{"compound": "CdZnTe2", "space_group": "Cm", "system": "(010) surface, 8.8 Å film", "method": "MACE-MPA-0+D3(BJ) (machine-learned potential)", "surface energy per unit area [J/m^2]": 0.3}
{"compound": "B2 RuAl", "space_group": "Pm-3m", "system": "(110) surface, 12.6 Å film", "method": "DFT (PBE)", "surface energy per unit area [J/m^2]": 2.3}
{"compound": "wurtzite BeO(11-20) surface", "system": "10.8 Å thick layer", "method": "r²SCAN+D4", "remark": "doubtful: it includes the strain energy of another functional's geometry", "surface energy per unit area [J/m^2]": 1.7}
{"compound": "LiNbO3-type ZnGeO3(11-20) surface", "system": "5.0 Å thick layer", "method": "PBEsol+D3", "remark": "doubtful: it includes the strain energy of another functional's geometry", "surface energy per unit area [J/m^2]": 1.6}
{"compound": "L10 AuCu(1 1 0) surface", "space_group": "No. 123", "system": "12.0 Å thick layer", "method": "EAM (force field)", "surface energy per unit area [J/m^2]": 1.4}
{"compound": "HfNi2Si2(1 0 0) surface", "space_group": "No. 139", "system": "5.6 Å thick layer", "method": "revPBE", "surface energy per unit area [J/m^2]": 2.2}
{"compound": "cuprostibite (Cu2Sb)", "system": "(0 0 1)-oriented surface, 18.4 Å thick layer", "method": "DFT (PBE)", "surface energy per unit area [J/m^2]": 0.5}
{"compound": "orthorhombic BaF2", "space_group": "Pnma", "system": "(010) surface, 4.1 Å film", "method": "PET-MAD-S 1.6 (machine-learned potential)", "surface energy per unit area [J/m^2]": 0.5, "lab value": "BaF2 (Fm-3m): surface energy 0.28 J/m² (experimental)"}
{"compound": "face-centered cubic Pd(0 0 1) surface", "system": "17.6 Å thick layer", "method": "rVV10", "remark": "doubtful: it includes the strain energy of another functional's geometry", "surface energy per unit area [J/m^2]": 1.8, "lab value": "Pd (fcc, Fm-3m): mean surface energy 2.1 J/m²"}
{"compound": "PtPdSi2", "space_group": "P21/m", "system": "(010) surface, 7.1 Å film", "method": "DFT (PBE)", "surface energy per unit area [J/m^2]": 1.4}
{"compound": "ScGaAlN3(0 1 0) surface", "space_group": "No. 44", "system": "8.8 Å thick layer", "method": "DFT (r2SCAN)", "remark": "doubtful: it includes the strain energy of another functional's geometry", "surface energy per unit area [J/m^2]": 1.2}
{"compound": "NbP(1 1 0) surface", "space_group": "No. 109", "system": "4.7 Å thick layer", "method": "PET-MAD-S 1.6 (machine-learned potential)", "surface energy per unit area [J/m^2]": 2.1}
{"compound": "W2Mo3", "space_group": "C2/m", "system": "(100) surface, 12.8 Å film", "method": "DFT (PBE)", "remark": "doubtful: it includes the strain energy of another functional's geometry", "surface energy per unit area [J/m^2]": 3.1}
{"compound": "CoNiGe2Si2(11-20) surface", "space_group": "No. 166", "system": "3.9 Å thick layer", "method": "PET-OMat-S (machine-learned potential)", "surface energy per unit area [J/m^2]": 1.2}
{"compound": "Ag(11-20) surface", "space_group": "No. 166", "system": "7.1 Å thick layer", "method": "EAM (force field)", "surface energy per unit area [J/m^2]": 1.1, "lab value": "Ag (Fm-3m): mean surface energy 1.14 J/m² (crystal-vapor)"}
{"compound": "Sc2Al(11-20) surface", "space_group": "No. 194", "system": "4.9 Å thick layer", "method": "DFT (LDA)", "remark": "doubtful: it includes the strain energy of another functional's geometry", "surface energy per unit area [J/m^2]": 1.4}
{"compound": "GeSiCSn(11-20) surface", "space_group": "No. 156", "system": "7.4 Å thick layer", "method": "DFT (r2SCAN)", "remark": "doubtful: it includes the strain energy of another functional's geometry", "surface energy per unit area [J/m^2]": 1.0}
{"compound": "Hf2Zr2CN3", "space_group": "R3m", "system": "(11-20) surface, 8.1 Å film", "method": "DFT (r2SCAN)", "remark": "doubtful: it includes the strain energy of another functional's geometry", "surface energy per unit area [J/m^2]": 3.1}
{"compound": "beta-Ge3N4(0001) surface", "system": "7.8 Å thick layer", "method": "DFT (PBE)", "surface energy per unit area [J/m^2]": 1.9}
{"compound": "TiGa3(1 1 1) surface", "space_group": "No. 221", "system": "11.4 Å thick layer", "method": "DFT (PBEsol)", "surface energy per unit area [J/m^2]": 0.6}
{"compound": "FeO", "space_group": "P42/mmc", "system": "(101) surface, 9.9 Å film", "method": "DFT (PBE)", "remark": "not the ground state", "surface energy per unit area [J/m^2]": 0.3}
{"compound": "RhTe2", "space_group": "Pnnm", "system": "(100) surface, 5.4 Å film", "method": "DFT (PBE)", "remark": "doubtful: it includes the strain energy of another functional's geometry", "surface energy per unit area [J/m^2]": 0.9}
{"compound": "RuNiGe4(11-20) surface", "space_group": "No. 166", "system": "4.1 Å thick layer", "method": "DFT (PBE)", "surface energy per unit area [J/m^2]": 0.9}
{"compound": "MgZnO2(0 1 0) surface", "space_group": "No. 12", "system": "4.5 Å thick layer", "method": "DFT (r2SCAN)", "surface energy per unit area [J/m^2]": 2.2}